Calculated properties

We ran r2SCAN on a Zn atom (bonded to 4 O; 2.52 Å from the defect) at an O vacancy holding two H (charge +2; as one H on metal and a hydroxyl; the missing O was bonded to 1 Ga and 3 Zn; nearest metals Ga at 1.7 Å, Zn at 2.1 Å, Zn at 2.3 Å, Zn at 2.9 Å and Ga at 3.4 Å) in amorphous Ga-Zn oxide (Ga:Zn = 1:2) (remark: such values missed their lab check; a learned potential made the glass) and found that its quadrupole coupling C_Q of ⁶⁷Zn is 17.8 MHz and its field-gradient asymmetry η is 0.75.

When a Zn atom (neighbours O at 1.90, 2.01 and 2.05 Å; H at 1.62 Å; nearest metal Zn at 2.97 Å; 1.62 Å from the defect) at an O vacancy holding one H (charge -1; as H on metal; the missing O was bonded to 2 In and 1 Zn; nearest metals Zn at 1.9 Å, In at 2.1 Å, In at 2.2 Å, Zn at 2.6 Å and Zn at 2.9 Å) in amorphous In-Zn oxide (In:Zn = 1:3) is calculated with HSE06 on r2SCAN geometries (remark: such values missed their lab check; a learned potential made the glass; it may ionize in a larger cell; metals trap two of the electrons, and in HSE06 such forms are almost never as stable as charge +1), the quadrupole coupling C_Q of ⁶⁷Zn is -25.1 MHz and the field-gradient asymmetry η is 0.15.